First-principles data

crystal; symmetry; case; method; remark; result
ruthenium; P6_3/mmc, #194; exchange of a solute Nb atom with a neighboring Ru vacancy, d = 2.64 Å, Δ(x, y, z) = (0.33, 0.67, 0.5) in fractional coordinates; GGA-PBEsol; not checked against measurements; migration barrier 1.03 eV
the gas-phase dissociative electron attachment e⁻ + WCl2Br → WClBr + Cl⁻; -; -; ωB97M-V//ωB97X-D3(BJ); "not checked against measurements; a ground state's spin is unsure"; thermochemical onset at 0 K 0.86 eV
rutile titanium dioxide; P4_2/mnm, #136; Sn_Ti; DD-RSH-CAM; not converged with the cell's size; "donor level (0/+) above E_v 0.70 eV; donor level (0/+) below E_c 3.38 eV"
molybdenum; Im-3m, #229; Cl_i, most stable configuration, Cl chemical potential from HCl (reactant) and H2 (product); r2SCAN+rVV10 on rescaled r2SCAN geometries; not checked against measurements; "dissolution energy neglecting zero-point vibrations 7.05 eV; ZPE-corrected solution energy (ZPE from r2SCAN) 7.08 eV"
cyclo[CH2CH2CH2CH2CH2](ads) on RhSi(011) (Si-terminated, MnP prototype, b < a < c); -; -; optB88-vdW//rev-vdW-DF2; the same calculation in rev-vdW-DF2 missed its lab check; "energy of adsorption (negative = exothermic) -0.60 eV; formation energy relative to CH4(g) and H2(g) 2.88 eV"
vacuum-separated Hf0.5Zr0.5O2 (110) slab containing 8 cation planes and constructed from the tetragonal structure (space group P42/nmc); -; indexed with a = 3.6 Å, b = 3.6 Å, c = 5.2 Å, alternating Hf/Zr layers, coverage of 2 H2O per 26 Å² surface cell on each side; r2SCAN on r2SCAN+rVV10 geometries; not checked against measurements; bulk energy difference ΔE, parent phase minus monoclinic (P21/c) phase 114.1 meV per cation
the gas-phase dissociative electron attachment e⁻ + B(CF3)Cl2 → B(CF3)Cl⁻ + Cl; -; -; ωB97M-V//ωB97X-D3(BJ); "not checked against measurements; a ground state's spin is unsure"; thermochemical onset at 0 K 3.70 eV
clean Pt(111) surface after uptake of 1.2 I atoms/nm²; -; in-plane supercell area: 0.80 nm2; RPBE//r2SCAN+rVV10; "r2SCAN+rVV10 missed its lab check on level shifts; r2SCAN+rVV10's magnetism here may be an artefact"; "WF 4.87 eV; change in work function from the unmodified surface -0.63 eV"
amorphous Si3N4 with 4.3 NH2 and 4.3 NH per nm²; -; "reaction N-H* + MoCl5 → N-MoCl4* + HCl at a full inhibitor layer of butylamine (bound by BuNH2 → C4H11N*; 1.7 per nm²), less one molecule per cell,, 1.16 nm² cell"; optB88-vdW//r2SCAN+rVV10; "not checked against measurements; its edge-sharing tetrahedra may be unusually reactive; one patch of a glass that a learned potential made; the slab has a lower form"; ΔE_rxn (separated reactants → adsorbed products) -1.88 eV
amorphous InGaZnO4; -; "In atom (neighbours O at 2.14, 2.16, 2.19, 2.20 and 2.20 Å; H at 1.92 Å; nearest metal In at 3.12 Å; 1.92 Å from the defect) at an O vacancy holding one H (charge -1; as H on metal; the missing O was bonded to 3 In and 1 Ga; nearest metals In at 2.1 Å, In at 2.3 Å, Ga at 2.4 Å, In at 2.6 Å and Ga at 3.7 Å)"; r²SCAN; "not checked against measurements; a learned potential made the glass; metals trap two of the electrons, and in HSE06 such forms are almost never as stable as charge +1; without the cell's charged background, about 0.2 eV higher per unit of positive charge; with the core hole its sign may differ"; "In 1s binding energy shift without final-state effects, relative to the In average in the defect-free film -0.14 eV; initial-state chemical shift of the In 1s XPS binding energy from the same atom's defect-free value 0.28 eV"
a-InGaZnO (In:Ga:Zn = 1:1:4) with one O atom replaced by Cl; -; O site originally coordinated by four Zn atoms at 1.94, 1.99, 2.01 and 2.02 Å; HISS; "a learned potential made the glass; not checked against measurements; one site in one model; may include the glass's own relaxation"; transition level (-/+) below E_c -0.68 eV
a free-standing (100) film of 6 cation layers cut from polar orthorhombic (Pca21) HfO2; -; polar axis c, with 2 NH3 taken up on each face per 25 Å² cell; r2SCAN+rVV10; "not checked against measurements; it may have no barrier to the lower form; only metastable"; "surface formation energy (mean of both faces, relative to the crystal and free NH3 at 0 K) 0.6 J/m^2; energy with respect to the bulk monoclinic (P21/c) phase and isolated NH3 at 0 K 207.4 meV per cation; binding energy per adsorbed NH3 relative to the pristine film (negative for favorable binding) -1.078 eV; relative energy (vs. this slab's lowest-energy structure found) 19 meV per cation"